Crystal & System & Theory & Remark & 0 K thermochemical threshold energy [eV] \\
\hline
gas-phase dissociative electron attachment e⁻ + HNEtMe → CH2NHMe + CH3⁻ & parent molecule: ethylmethylamine & B2GP-PLYP-D3(BJ)//ωB97X-D3(BJ) & not checked against measurements & 3.39 \\
electron-impact fragmentation of ReO$_2$H gas into the cation ReO$_2$⁺ and the atomic anion H⁻ & - & PBE0-D3(BJ)//ωB97X-D3(BJ) & not checked against measurements; a ground state's spin is unsure & 11.92 \\